Ga2Te5 [I4/m]
functional: HSE06 hybrid DFT
volume: 32.5 Å³ per atom